clean Pt(111), surface Pt atom (bonded to 9 Pt, and to C of the adsorbate; 0.2 Å above the adsorbate-free surface's top heavy atom) beside the adsorbed product of the step AlMe2(OiPr) → AlMe(OiPr)* + Me*, at a coverage of 0.94/nm² / RPBE ΔSCF on r²SCAN+rVV10 geometries (remark: its lab check passed, but had no case like this; the program warned about the relaxation's electronic state; the product may have lower forms) / Pt 4f7/2 core-level binding energy relative to EF (calibrated against one experimental peak): 71.42 eV / XPS chemical shift of Pt 4f7/2 from the substrate component: 0.35 eV